First-principles data

the third transition state in the aqueous cleavage of the Si-Si bond of SiF3-SiF3 (a cluster model of silicon) by F⁻, 3 further explicit waters, etchant at 1 mol/L, associative path; at this point: Si-Si breaks by B3LYP-D4/C-PCM -> length of the Si–Si bond to the leaving group 3.668 angstrom, magnitude of the imaginary wavenumber 48 1/cm
reaction Ir(C2H4)2(Cp)* → Ir(C2H4)2* + (Cp)* on Ir(111) precovered with 5.0 O per nm², supercell area of 1.61 nm² by r²SCAN+rVV10//rev-vdW-DF2 (remark: the same calculation in rev-vdW-DF2 missed its lab check on clean surfaces' barriers; the saddle is mainly another motion than the bond's breaking) -> transition-state energy relative to the adsorbed reactant 0.99 eV
amorphous In-Ga-Zn oxide (In:Ga:Zn = 3:1:1), In atom (bonded to 5 O and 1 H; to 5 O without the defect; 1.93 Å from the defect) at an O vacancy with one H 3.9 Å away (charge +1; as H on metal; the missing O was bonded to 1 In and 3 Zn; the metals nearest to the vacant site are Zn at 2.0 Å, Zn at 2.1 Å, Zn at 2.4 Å, In at 2.5 Å and In at 3.0 Å) by r²SCAN (remark: such values missed their lab check, which had only other elements; a learned potential made the glass) -> indium-115 quadrupolar coupling C_Q 262 MHz, EFG asymmetry parameter η 0.41
O vacancy–N complex near the amorphous Al2O3/bixbyite In2O3(001) interface, z = 1.2 Å into amorphous Al2O3, with z = 0 at interface 1 by TASK (remark: one site in one model; includes a wider rearrangement of the stack; the same calculation in HSE06 missed its lab check) -> +4/+2 transition level above the VBM of bixbyite In2O3 0.59 eV
CoAl (Pm-3m), free-standing 1.74 nm diameter [110] nanowire, 84 atoms per repeat, as Al42Co42 by r²SCAN on rescaled PBEsol geometries (remark: this method missed its lab check on elements' work functions) -> WF 4.29 eV
Si(111), with one F on each top Si atom, after adsorbing 3.5 F per nm², removal of one surface atom as SiF3(g), 1.15 nm² cell by rev-vdW-DF2//r²SCAN+rVV10 (remark: not checked against measurements; a rebuilt layer, which a real surface needn't reach; an upper bound) -> E_rem, lowest value among the sites found, any ligands sourced from the surface 3.11 eV
gallium(III) antimonide (F-43m), S on Sb's site at the Ga core of the 90° Shockley partial, Burgers vector 1/6⟨112⟩, line along ⟨110⟩, glide plane (111), core structure: glide set, with the double-period reconstruction, one defect per 17.3 Å of line by r²SCAN -> shortest interatomic distance to S at the core in charge state +1 2.45 angstrom, Löwdin charge on S at the dislocation core in charge state +1 -0.10 e, distance from the dislocation core center to the most stable site, q = +1 4.7 angstrom, excess Voronoi volume of its most stable site in the clean dislocation core, for charge state +1 -3.3 %
the gas-phase ligand exchange In(C2H5)Cl2 + Zn(C2H5)2 → In(C2H5)2Cl + Zn(C2H5)Cl by ωB97X-D3(BJ) -> r(In–C) for the bond formed in the first product 2.14 angstrom, Mayer bond order of the new In-C bond in the first product 1.01, q_Hirshfeld(In) in product 1 0.60 e, r(Zn–Cl) for the bond formed in the second product 2.11 angstrom, Mayer bond index for the Zn-Cl bond formed in the second product 1.02, q(Zn) (Hirshfeld, second product) 0.50 e
nitrided SiO2/4H-SiC(11-20), C atom (bonded to 1 H at 1.11 Å and 3 Si at 1.94 to 1.98 Å; bonded to the added H; 3.8 Å into the 4H-SiC from the interface) at interstitial H (charge +1; 4.8 Å into the 4H-SiC from the interface) in a stack by HSE06 ΔSCF (remark: atoms' shifts narrowly missed their lab check; one small model of the interface) -> C 1s core-level shift relative to the same atom in the defect-free structure 1.66 eV
near-interfacial O vacancy in the am-Al2O3/ZnO(11-20) heterostructure, at a depth of 0.5 Å in the ZnO from interface 1 by r²SCAN (remark: one site in one model; the same calculation in HSE06 missed its lab check) -> thermodynamic charge-state transition energy (+2/0) from the valence band top of ZnO 1.15 eV
In-Ga-Zn oxide (amorphous, 5:1:6 metal atomic ratio), O atom (neighbours Zn at 1.96 Å (which has 4 O), Zn at 2.00 Å (4 O), In at 2.14 Å (5 O), In at 2.35 Å (6 O)), defect-free quenched configuration #5, spectral broadening 1 eV, measured ZnO peak used as the energy calibration standard by r²SCAN with half a core hole (remark: such values missed their lab check; a learned potential made the glass) -> O K-edge absorption threshold (taken at a cross-section of 0.25 Mb) 531.62 eV, intensity-weighted mean energy of the O K-edge absorption (528–548 eV) 538.39 eV, X-ray energy at which the O K-edge absorption has its only peak 537.8 eV
Nb on Mo's site beside Cl on S's site in free-standing monolayer 2H-MoS2 by r²SCAN+rVV10 -> lowest-energy charge state for a mid-gap Fermi level 0.00 e
surface-fluorinated (-111)-oriented monoclinic HfO2 (fluorine areal density 18.3 nm⁻²), C atom (bonded to 3 H and N; one of 3 alike) of intact adsorbed NMe3, surface coverage 0.76 nm⁻² by r²SCAN+rVV10 (remark: the surface is metastable, as it has a lower form; a bond of the surface opens) -> shortest C–H bond length 1.08 angstrom, largest bonded C–H distance 1.09 angstrom, bond distance R(C–N) 1.49 angstrom, perpendicular height above the outermost heavy atom of the adsorbate-free substrate 1.2 angstrom
Ru2Al3 (I4/mmm), C migration by the interstitial mechanism, in the fastest direction, along [001] by r²SCAN + harmonic transition-state theory (remark: not checked against measurements) -> log10 of the diffusion coefficient in m²/s at 100 °C -31.6, log10 of the diffusion coefficient in m²/s at 400 °C -20.0, log10 of the diffusion coefficient in m²/s at 800 °C -14.6, diffusion activation energy Q (from the slope of the Arrhenius plot at 400 °C) 1.94 eV, log10 of the diffusion pre-exponential factor D_0 (m²/s) at 400 °C -5.5
gaseous ZnMe(tBu), name: (tert-butyl)(methyl)zinc by G0W0@ωB97X-D3(BJ)//ωB97X-D3(BJ) (remark: not checked against measurements) -> binding energy of occupied level 2, counted from the highest, with levels of like energy grouped 10.8 eV, binding energy of occupied level 3, counted from the highest, with levels of like energy grouped 11.5 eV, binding energy of occupied level 4, counted from the highest, with levels of like energy grouped 13.0 eV, binding energy of occupied level 5, counted from the highest, with levels of like energy grouped 13.3 eV, binding energy of occupied level 6, counted from the highest, with levels of like energy grouped 13.5 eV, binding energy of occupied level 7, counted from the highest, with levels of like energy grouped 14.8 eV
ordered Hf0.5Zr0.5O2 (Pc), titanium dopant on a hafnium site neighboring a fluorine dopant on an oxygen site, polar orthorhombic phase, Hf and Zr in alternate (001) planes, charge +2, spin 1/2, on the O site with 1 Hf and 2 Zr at a mean 2.11 Å, about C1 symmetry, nucleus: F with 2 Zr at 2.11 to 2.24 Å and 1 Ti at 2.44 Å, part of the defect, 2.75 Å from the atom with the most spin by HSE -> Voronoi spin population of the atom -0.002 electrons